Calculated properties

With DFT-HSE06, we obtain for Rb2GeClIBr2 [Immm] (remark: doubtful: the cell and its end members may not have kept one structure) an energy relative to the composition-weighted average of Rb$_{2}$GeClBr$_{3}$ and Rb$_{2}$GeClI$_{3}$ in their Immm forms of 25.55 meV per atom.